Task: estimate the rev-vdW-DF2 result for the band of the N-C stretch of CH2 bonded to C and N (mixed with the N-C stretch of CH3 bonded to N; skeletal bend at Hf bonded to five N; 2 modes per cell) at the reacting site after the step N-H* + Hf(NEtMe)4 → N-Hf(NEtMe)3* + HNEtMe on α-cristobalite SiO2(101) with 4.9 NH2 per nm² (1.6 nm² cell) (remark: one of several forms of this termination; the product may have lower forms).
Answer: avg. bond length (stretching bonds) 1.458 angstrom

Q: What does PBEsol give for the band of the Si-H stretch of SiH bonded to three Si (2 modes per cell) at the reacting site before the step Cl* + H* → HCl(g) (at two bonded surface atoms (Ge-Cl and Ge-H)) on otherwise hydrogen-terminated Si(110) surface (A$_{cell}$ = 1.3 nm²)?
A: The avg. bond length (stretching bonds) is 1.505 angstrom.